ordered Si2.5Ge1.5C [Imm2, no. 44], (100) facet, 7.0-Å-thick slab | PBEsol | average distance from each atom to its closest neighbor 2.067 angstrom | film thickness measured between the outermost atomic centers 6.480 angstrom | separation of the closest pair of atoms 1.814 angstrom
alpha-LiBi, (110) facet, 7.1-Å-thick slab | r2SCAN | average distance from each atom to its closest neighbor 3.160 angstrom | film thickness measured between the outermost atomic centers 4.749 angstrom | separation of the closest pair of atoms 3.149 angstrom
MoP [P63/mmc], (10-10) surface, 5.5 Å film | PBEsol | average distance from each atom to its closest neighbor 2.396 angstrom | film thickness measured between the outermost atomic centers 4.687 angstrom | separation of the closest pair of atoms 2.370 angstrom
Hf2CSi [Imm2, no. 44], (100) facet, 4.6-Å-thick slab | r2SCAN | average distance from each atom to its closest neighbor 2.173 angstrom | film thickness measured between the outermost atomic centers 3.447 angstrom | separation of the closest pair of atoms 1.931 angstrom
α-cristobalite SiO2 [P41212], (001) surface, 5.1 Å film | LDA | average distance from each atom to its closest neighbor 1.561 angstrom | film thickness measured between the outermost atomic centers 3.616 angstrom | separation of the closest pair of atoms 1.515 angstrom
TiNbP2 [Imm2], (100) surface, 6.6 Å film | PBE | average distance from each atom to its closest neighbor 2.430 angstrom | film thickness measured between the outermost atomic centers 5.094 angstrom | separation of the closest pair of atoms 2.397 angstrom
barium zirconium oxide (BaZrO3) [I4/mcm, no. 140], (100) facet, 9.0-Å-thick slab | r2SCAN | average distance from each atom to its closest neighbor 2.152 angstrom | film thickness measured between the outermost atomic centers 8.027 angstrom | separation of the closest pair of atoms 1.918 angstrom
MoCoNiCu [I-4m2], (100) surface, 7.2 Å film | PBE | average distance from each atom to its closest neighbor 2.448 angstrom | film thickness measured between the outermost atomic centers 5.573 angstrom | separation of the closest pair of atoms 2.399 angstrom
ordered Ta0.5Nb0.5C [R-3m, no. 166], (010) facet, 6.3-Å-thick slab | PBEsol | average distance from each atom to its closest neighbor 2.120 angstrom | film thickness measured between the outermost atomic centers 4.707 angstrom | separation of the closest pair of atoms 2.063 angstrom
titanium oxide (TiO2) [Pnma, no. 62], (010) facet, 3.8-Å-thick slab | PBE | average distance from each atom to its closest neighbor 1.820 angstrom | film thickness measured between the outermost atomic centers 2.352 angstrom | separation of the closest pair of atoms 1.815 angstrom
ordered Sc0.5Al0.5N [P3m1, no. 156], (11-20) facet, 10.0-Å-thick slab | PBEsol | average distance from each atom to its closest neighbor 1.904 angstrom | film thickness measured between the outermost atomic centers 8.585 angstrom | separation of the closest pair of atoms 1.811 angstrom
molybdenum nitride (Mo2N) [R-3m, no. 166], (11-20) facet, 4.4-Å-thick slab | PBE | average distance from each atom to its closest neighbor 1.987 angstrom | film thickness measured between the outermost atomic centers 3.353 angstrom | separation of the closest pair of atoms 1.952 angstrom